compound; space group; case; theory; result
Au₃Cu; Pmmn, No. 59; silver-on-gold substitution (AgAu) (site 2 of 2), on 1 of 24 sublattice sites; PBEsol; electronic density of states near the Fermi level (within about 0.4 eV) 0.296 states/eV per atom
Pt₂Cu₅Ge; Pbam, No. 55; neutral germanium vacancy defect (VGe), periodic cell with 32 atoms; HSE06; electronic density of states near the Fermi level (within about 0.4 eV) 0.229 states/eV per atom
Sr₃Fe₂SnO₉; P-3, No. 147; -; HSE06; "electronic density of states near the Fermi level (within about 0.4 eV) 0.053 states/eV per atom; spin polarisation of the electronic states near the Fermi level 94.09 %; highest spin moment of any atom 3.643 μB"
Hf₇ZrN₈; P-1, No. 2; -; LDA (VWN); electronic density of states near the Fermi level (within about 0.4 eV) 0.316 states/eV per atom
W₃Ge; Pm-3n, No. 223; neutral tungsten antisite on the germanium site (WGe), periodic cell with 32 atoms; r2SCAN; electronic density of states near the Fermi level (within about 0.4 eV) 0.500 states/eV per atom
MoIr₂Co; Ama2, No. 40; -; r²SCAN+rVV10; electronic density of states near the Fermi level (within about 0.4 eV) 0.780 states/eV per atom
CoAl4; I4/mmm; neutral Al vacancy (13-fold site), 25-atom cell; MGGAC; electronic density of states near the Fermi level (within about 0.4 eV) 0.362 states/eV per atom
Ni2In3; P-3m1; Y substituting for In (6-fold site), 5.56% Y; r2SCAN; electronic density of states near the Fermi level (within about 0.4 eV) 0.339 states/eV per atom
Mg₃WN₃; Cmcm, No. 63; -; vdW-DF3-opt2; electronic density of states near the Fermi level (within about 0.4 eV) 0.061 states/eV per atom
V₂Pd₉Al; P4/mmm, No. 123; tantalum-on-vanadium substitution (Ta_V), on 1 of 8 sublattice sites; BEEF-vdW; "electronic density of states near the Fermi level (within about 0.4 eV) 0.758 states/eV per atom; spin polarisation of the electronic states near the Fermi level 54.54 %; total magnetic moment per cell 6.988 μB; highest spin moment of any atom 1.190 μB"
L12 PtNi3; Pm-3m; Al substituting for Pt, 1 in 8; PBEsol; "electronic density of states near the Fermi level (within about 0.4 eV) 1.469 states/eV per atom; spin polarisation of the electronic states near the Fermi level -48.64 %; total magnetic moment per cell 16.7 μB; highest spin moment of any atom 0.648 μB"
inverse spinel iron(II,III) oxide; -; zirconium-on-iron substitution (ZrFe) (4-fold site), on 1 of 12 sublattice sites; r2SCAN; "electronic density of states near the Fermi level (within about 0.4 eV) 0.447 states/eV per atom; spin polarisation of the electronic states near the Fermi level -99.99 %; total magnetic moment per cell 50 μB; highest spin moment of any atom 3.894 μB"
Fe₂NiB₂; P4/mbm, No. 127; lithium-on-nickel substitution (LiNi), on 1 of 8 sublattice sites; HSE12s; "electronic density of states near the Fermi level (within about 0.4 eV) 0.220 states/eV per atom; spin polarisation of the electronic states near the Fermi level -44.56 %; total magnetic moment per cell 46.21 μB; highest spin moment of any atom 2.956 μB"
Sr2Ru2As2N; C2/m; -; rev-vdW-DF2; electronic density of states near the Fermi level (within about 0.4 eV) 0.501 states/eV per atom
Ti₂TaMoS₈; Imm2, No. 44; neutral sulfur vacancy defect (VS) (site 1 of 4), periodic cell with 24 atoms; rVV10; electronic density of states near the Fermi level (within about 0.4 eV) 0.513 states/eV per atom
Ba₂PtSi; Amm2, No. 38; -; r2SCAN; electronic density of states near the Fermi level (within about 0.4 eV) 0.573 states/eV per atom
AuCu₂Sn₃; P-3m1, No. 164; germanium-on-tin substitution (GeSn) (site 2 of 3), on 1 of 18 sublattice sites; SG4; electronic density of states near the Fermi level (within about 0.4 eV) 0.326 states/eV per atom
Pd₃CuO₆; Cmmm, No. 65; neutral native copper interstitial (Cuᵢ), periodic cell with 30 atoms; BEEF-vdW; electronic density of states near the Fermi level (within about 0.4 eV) 0.334 states/eV per atom
LaZnIn; P31m, No. 157; gallium-on-zinc substitution (GaZn) (next to 3 In and 6 La), on 1 of 9 sublattice sites; vdW-DF3-opt1; electronic density of states near the Fermi level (within about 0.4 eV) 0.686 states/eV per atom
Zr₄GeP₂; P2₁/m, No. 11; -; r²SCAN+SOC; electronic density of states near the Fermi level (within about 0.4 eV) 0.449 states/eV per atom
Sr2MgAu4In3; C222; Li substituting for Au (site 1 of 3), 1 in 12; vdW-DF-C09; electronic density of states near the Fermi level (within about 0.4 eV) 0.499 states/eV per atom
Zr2IrPtSi2; Pmn21; -; r2SCAN; electronic density of states near the Fermi level (within about 0.4 eV) 0.459 states/eV per atom
MgAg2Sn; P4/mmm; neutral C interstitial, 32-atom cell; PBEsol; electronic density of states near the Fermi level (within about 0.4 eV) 0.310 states/eV per atom
MgHfNi₄; F-43m, No. 216; neutral nickel vacancy defect (VNi), periodic cell with 24 atoms; TPSS; electronic density of states near the Fermi level (within about 0.4 eV) 0.763 states/eV per atom